Q: What does DFT-r2SCAN give for the 10 non-hydroxyl O atoms (those within 4 Å of the defect) at interstitial H (charge -1; as a hydroxyl; nearest metals Ga at 2.4 Å, Zn at 2.5 Å, Zn at 2.5 Å, In at 2.6 Å and In at 3.1 Å) in a-InGaZnO4 at a low density of 5.24 g/cm³ (remark: not checked against measurements; a learned potential made the glass; metals trap two of the electrons, and in HSE06 such forms are almost never as stable as charge +1; includes a lasting rearrangement of the glass; without the cell's charged background, about 0.2 eV higher per unit of positive charge)?
A: The average initial-state O 1s core-level binding energy shift relative to the same atoms in the defect-free structure is -0.30 eV.